First-principles data

DFT-PBEsol predicts that La$_{2}$AsSe in P4/mmm, no. 123 has a bulk modulus of 76 GPa.
hybrid DFT (HSE06) gives the point defect Cr$_{Mn}$ in MnS in I$\bar{4}$m2, no. 119 (1 of 16 replaced) a theoretical gap between filled and empty levels of 2.055 eV, a net spin moment of the cell of 1 μB and a largest spin moment on one atom of 4.412 μB.